According to rev-vdW-DF2, an ordered monolayer of the amine C12H27N (R-NH2 → RNH2*, R = dodecyl) on bare monoclinic WO₃(001) substrate (grafting density 1.84 molecules/nm², 1 per simulation cell) (remark: this kind of calculation missed its lab check; such changes were mostly too negative) has a ΔWF upon coating (vacuum-level offset, band bending not included) of -1.28 eV.

At the ωB97M-V/C-PCM//B3LYP-D4 level, the aqueous cleavage of the Si-N bond of SiF3-N(SiH3)2 (a cluster model of silicon nitride) by HO2⁻ (keeping its O-O bond) (plus 3 explicit H2O, etchant conc. 1 M, proceeding associatively) (remark: this method missed its lab check) shows a G(reactant complex) − G(separated reactants) at 25 °C of 24.9 kJ mol⁻¹, a Gibbs free energy of the first intermediate (adduct) relative to the separated reactants at 25 °C of -64.0 kJ mol⁻¹, a Gibbs free energy change ΔG on going from the separated reactants to the second TS (Si–O bond formation) at 25 °C of -35.1 kJ mol⁻¹, a relative free energy at 25 °C of the adduct formed as the second intermediate, with the sum of the isolated reactants set to zero of -40.7 kJ mol⁻¹, a ΔG(separated reactants → TS3) at 25 °C with 4 H transfers in TS3 of 1.2 kJ mol⁻¹ and a ΔG(INT3, adduct) vs. separated reactants at 25 °C of -59.3 kJ mol⁻¹.

According to HISS, a Nb-on-Ga substitution in CuAu-type In₀.₅Ga₀.₅As (M_tot = 1 μ_B at q = +1, M_tot = 2 μ_B at q = 0) (remark: such barriers missed their lab check, and real ones can be far lower) has a classical electron capture barrier at charge +1 from the configuration coordinate diagram of 0.38 eV, a non-radiative electron-capture barrier by Marcus theory, starting from charge state +1 of 0.36 eV, a classical hole capture barrier at charge 0 from the configuration coordinate diagram of 0.07 eV and a hole capture barrier from Marcus theory (initial charge state 0) of 0.07 eV.

According to rev-vdW-DF2, the Ir(111) slab with a single Ti-for-Ir substitution at 4.4 Å depth (remark: this method missed its lab check on pure metals) has a reaction energy ΔE for host + Ti(s) → Ti-substituted host + Ir(s) of -2.70 eV.

At the HSE06 hybrid DFT level, O vacancy near the amorphous Al₂O₃/amorphous In₃GaZn₂O₈ interface (interface 1, depth 5.4 Å into a-In₃GaZn₂O₈, CN(In) = 3, CN(Zn) = 1) (remark: one site in one model; shallow levels aren't counted; a nearby site is lower; a lower state of another sort isn't counted; a lower structure may be missing) shows a stable charge state across the a-In₃GaZn₂O₈ band gap of 2 e.

According to rev-vdW-DF2, the reaction Ta(cyclo[CCHCHCHCH])* → Ta* + cyclo[CCHCHCHCH]* on N-terminated ε-TaN(10-11) (remark: this method puts whole depositions too far uphill) has a ΔE_rxn (species adsorbed separately) of 0.98 eV.

At the PBEsol on r²SCAN geometries level, titanium on the aluminum sublattice at an SISF on (111) in Al₃Sc (space group Pm3̄m, No. 221) (displacement vector 1/3[1̄1̄2]) (remark: not checked against measurements) shows an E_seg at the site nearest the fault plane, negative for binding of -0.187 eV.

At the B2GP-PLYP-D3(BJ)//ωB97X-D3(BJ) level, the gas-phase ion-pair formation e⁻ + AlMe2(OSiH3) → AlMe(OSiH3)⁺ + CH3⁻ + e⁻ (remark: not checked against measurements) shows a 0 K thermochemical limit for the reaction of 9.98 eV.

According to ωB97M-V//ωB97X-D3(BJ), gaseous Mo(NtBu)2(NH2)2 (name: diamidobis(tert-butylimido)molybdenum) has an E(cation, optimized) − E(cation, neutral geometry) of -0.53 eV.

At the transition-state theory on r²SCAN+rVV10 level, Mo(CO)6 adsorbed on a full inhibitor layer of CF3COOH (bound by CF3COOH + OH* → C2O2F3* + H2O; 3.4 per nm²) on amorphous SiO₂ surface bearing 4.1 OH groups per nm² (cell footprint 1.45 nm², gas pressure set to 10 Pa) (remark: not checked against measurements; one patch of a glass that a learned potential made; the slab has a lower form; with estimated vibrations) shows a log10 θ_mol,eq (fractional, non-reactive) at 250 °C of -7.4.

According to rev-vdW-DF2, *CH₃Cl → *CH₃ + *Cl on the Al/Rh-terminated RhAl(110) facet (remark: this method missed its lab check) has a transition-state energy relative to the adsorbed reactant of 0.78 eV and an E_a,app (from the gas-phase reactant) of 0.30 eV.

At the rev-vdW-DF2 level, CH₂N(CH₂)CHCH adsorbate on Ni-terminated δ-Ni₂Si(100) (lattice axes b < a < c) shows a q_Bader(ads) of -1.27 e, an adsorbate-induced work function change, one adsorbate per 1.05 nm² of -0.58 eV and a highest harmonic wavenumber of the adsorbate of 3048 cm-1.

At the r²SCAN+rVV10 level, pseudomorphic Cu/Ir(111) shows a biaxial misfit strain relative to the film's own fcc (111) plane (tensile positive) of 7.7 %.

According to detailed balance with unit sticking on r²SCAN+rVV10//rev-vdW-DF2, the AlH₂(CH₃) adsorbate on the Al/Co-terminated CoAl(110) facet (remark: the same calculation in rev-vdW-DF2 missed its lab check on binding energies; the slab's lower magnetic state isn't used) has a log10 of the desorption rate constant in s⁻¹ at 200 °C of -28.0, a log10 of the desorption rate constant in s⁻¹ at 300 °C of -20.3 and a log10 of the desorption rate constant in s⁻¹ at 400 °C of -15.0.

According to rev-vdW-DF2, Mo((CH3)3CN)2(N(CH3)2)2 adsorbed on Si-terminated Mo3Si(110) (remark: this method missed its lab check on binding energies) has an adsorption Gibbs free energy ΔG_ads(T, p) at T = 200 °C and p = 10 Pa, harmonic approximation of -1.10 eV, an adsorption Gibbs free energy ΔG_ads(T, p) at T = 300 °C and p = 10 Pa, harmonic approximation of -0.70 eV and an adsorption Gibbs free energy ΔG_ads(T, p) at T = 400 °C and p = 10 Pa, harmonic approximation of -0.29 eV.

According to LAK on r²SCAN geometries, an O atom (bonded to 3 Zn at 1.88 to 1.99 Å) in amorphous In-Ga-Zn oxide (In:Ga:Zn = 1:1:4) (defect-free, quenched sample 4) (remark: such values missed their lab check; a learned potential made the glass) has a C_Q(¹⁷O) of 3.90 MHz.

According to ωB97X-D3(BJ), the gas-phase ligand exchange SnCl4 + Zn(C2H5)2 → Sn(C2H5)Cl3 + Zn(C2H5)Cl has a length of the first reactant's tin–chlorine bond undergoing reaction of 2.28 Å, a Mayer bond order in reactant 1 of the Sn–Cl bond involved in the reaction of 1.04, a Sn Hirshfeld charge (first reactant) of 0.56 e, a length of the reacting Zn–C bond in the second reactant of 1.96 Å, a Mayer bond order (MBO) of the reactive Zn–C bond in the second reactant of 0.97 and a q(Zn) (Hirshfeld, second reactant) of 0.48 e.

At the LAK on r²SCAN geometries level, an O atom (bonded to 1 In, 1 Ga and 1 Zn; 3.18 Å from the defect) at interstitial H (charge -1; as a hydroxyl; nearest metals In at 2.6 Å, In at 2.6 Å, Ga at 2.7 Å, Ga at 2.8 Å and In at 2.8 Å) in low-density amorphous structure of InGaZnO₄ at 5.24 grams per cubic centimetre (remark: such values missed their lab check; a learned potential made the glass; metals trap two of the electrons, and in HSE06 such forms are almost never as stable as charge +1) shows a C_Q(¹⁷O) of 4.59 MHz.

At the r2SCAN meta-GGA level, a Zn atom (neighbours O at 1.93, 2.01, 2.14 and 2.18 Å; nearest metal Zn at 2.96 Å; 2.03 Å from the defect) at an O vacancy (charge +1; the missing O was bonded to 4 Zn; nearest metals Zn at 2.0 Å, Zn at 2.0 Å, Zn at 2.1 Å, Zn at 2.2 Å and Zn at 2.8 Å) in amorphous Ga-Zn-O with Ga:Zn = 1:5 (remark: not checked against measurements; a learned potential made the glass; it may ionize in a larger cell; the isotropic part lacks core polarization; this form is never the stable one in HSE06) shows a ⁶⁷Zn isotropic hyperfine parameter A_iso of 18.7 MHz, a zinc-67 principal hyperfine parameter A of smallest magnitude of 16.3 MHz, an intermediate-magnitude principal value of the ⁶⁷Zn hyperfine tensor of 18.2 MHz and a ⁶⁷Zn hyperfine principal value (largest in magnitude) of 21.7 MHz.

At the B2GP-PLYP-D3(BJ)//ωB97X-D3(BJ) level, gaseous Os(OH)3 (name: trihydroxoosmium) (remark: not checked against measurements) shows an ionisation energy (vertical) of 8.06 eV, an IP_ad of 7.83 eV and an EA_v of 1.09 eV.

At the r²SCAN+rVV10 with PBEsol's Born charges and ε∞ level, Be-alloyed rock-salt MgO containing 2 Be in place of Mg per 16 formula units (one quasi-random cell, (001) film at 0% biaxial strain, space group Cm, pseudocubic axes a ≤ b, single domain at 0 K and fixed strain) (remark: this method missed its lab check; r2SCAN+rVV10 misses the rise in permittivity seen in real (Be,Mg)O films) shows a mean static relative permittivity of 9.70, a static dielectric constant ε_s normal to the film plane of 9.44, a static κ along the a axis of 9.44, a static dielectric constant along b of 10.2 and an ε_c(0) of 9.44.

At the r²SCAN-D4//ωB97X-D3(BJ) level, the gas-phase ion-pair formation e⁻ + BMe(OH)2 → B(OH)2⁺ + CH3⁻ + e⁻ (remark: not checked against measurements) shows a 0 K thermochemical limit for the reaction of 11.19 eV.

At the HSE06 on r²SCAN geometries level, a Zn atom (bonded to 4 O; 3.26 Å from the defect) at an O vacancy holding one H (charge +1; as H on metal; the missing O was bonded to 2 In and 1 Ga; nearest metals In at 2.0 Å, In at 2.1 Å, Ga at 3.0 Å, In at 3.3 Å and Zn at 3.3 Å) in amorphous indium gallium zinc oxide with an atomic ratio of In:Ga:Zn = 1:2:1 (remark: such values missed their lab check; a learned potential made the glass) shows a QCC C_Q for Zn-67 of -16.7 MHz.

According to a collision-limit estimate on ωB97M-V//PBE0-D3(BJ) with Lindemann falloff, the gas-phase reaction Al(CH3CH(CH2)CH3)2(Me-amd) → Al(CH3CH(CH2)CH3)2 + Me-amd (Me-amd: N,N'-dimethylacetamidinate) (remark: not checked against measurements) has a lg(k_upper / s⁻¹) at 300 °C, 100 Pa of N₂ of -26.1.